Cd5Mg2STe6 (Cm, #8), neutral missing Te atom (site 1 of 6), 28-atom cell, μi = μi(pure element) by optB88-vdW (remark: doubtful: it includes the strain energy of another functional's geometry) → formation energy 2.5 eV
CoRu3 (P63/mmc, #194), (0001) surface plane, thickness t = 6.2 Å by DFT (r2SCAN) → surface energy 2.7 J/m²
Ni2BaSi (Pmmn, #59), (100) surface plane, thickness t = 8.0 Å by DFT (r2SCAN) → work function 2.7 eV
ordered Sn0.5Ge0.5S0.375Se0.625 (Pm, #6), Se-site Sb (site 4 of 5), substitution level 1/10 by r²SCAN+rVV10 (remark: doubtful) → net spin moment of the cell 0.328 μB, largest spin moment on one atom 0.047 μB
InRh2Ba (R-3m, #166), (10-10) surface plane, thickness t = 6.7 Å by r²SCAN+SOC → work function 3.2 eV
β-boron oxide, O-site P (3-fold site), substitution level 1/18 by hybrid DFT (HSE06) → calculated widest gap near the Fermi level 4.605 eV, calculated gap between filled and empty levels 2.788 eV, net spin moment of the cell 1 μB, largest spin moment on one atom 0.317 μB [experiment: undoped B2O3 (amorphous): optical gap = 7.2 eV (UV absorption edge)]
yttrium fluoroselenide (P63/mmc, #194), (10-10) surface plane, thickness t = 7.0 Å by hybrid DFT (HSE06) → surface energy 0.7 J/m²
Al3GaN3P (Pm, #6) by DFT (r2SCAN) → lattice constant a 5.326 Å, lattice constant b 3.291 Å, lattice constant c 5.803 Å, density 3.652 g/cm³, mean distance to the nearest neighbour 1.952 Å, mean distance from P to its 4 nearest neighbours 2.239 Å